First-principles data

| formula | symmetry | case | functional | remark | result |
|---|---|---|---|---|---|
| NaBeP(100) surface | P4/nmm | 7.5 Å film | HSE06 | - | mean nearest-neighbour (NN) spacing 2.377 Å; slab thickness between the outermost nuclei 5.969 Å; separation of the closest pair of atoms 2.123 Å |
| NbMnPd14 | P4/mmm | Ag substituting for Pd (site 1 of 5), 1 in 28 | SevenNet-l3i5 (machine-learned potential) | - | substitution energy -0.22 eV |
| LaRhGe | P63/mmc | (11-20) surface, 6.4 Å film | HSE06 | - | theoretical energy band gap 0.00 eV |
| V5Sn(100) surface | Cmmm | 4.3 Å film | LDA | - | DOS within ~0.2 eV of EF 1.181 states/eV per atom |
| pyrochlore lanthanum zirconate | - | antimony incorporated on the zirconium sublattice, 1 in 8 | HISS | - | theoretical largest gap near EF 4.122 eV; theoretical energy separation between the highest filled and lowest empty states 1.313 eV; total magnetization of the cell 1 μB; highest spin magnetic moment among all atomic sites 0.236 μB |
| InGa4P2As3(100) surface | I-4m2 | 6.0 Å film | HSE06 | - | theoretical energy band gap 0.82 eV |
| RbBS2(11-20) surface | R-3c | 7.9 Å film | HISS+SOC | doubtful: it includes the strain energy of another functional's geometry | surface energy per unit area 0.21 J m-2 |
| Zr2Ge | I4/mmm | - | PET-OMat-S (machine-learned potential) | - | heat of formation -0.69 eV per atom |
| SrAg6F8 | R-3 | oxygen incorporated on the fluorine sublattice (7-fold site), 1 in 24 | LDA | - | total magnetization of the cell 1 μB; highest spin magnetic moment among all atomic sites 0.255 μB |
| PdAuBi4(010) surface | P2_1/c | 6.8 Å film | r²SCAN+SOC | doubtful: it includes the strain energy of another functional's geometry | surface energy per unit area 0.42 J m-2 |
| CoNiAl3(010) surface | Imm2 | 7.3 Å film | PBEsol | - | electron work function 4.52 eV |
| Co2PtNi2Al5(101) surface | P4/mmm | 5.5 Å film | PBEsol | - | DOS within ~0.2 eV of EF 0.682 states/eV per atom; spin polarization around the Fermi energy -22.01 %; highest spin magnetic moment among all atomic sites 1.187 μB |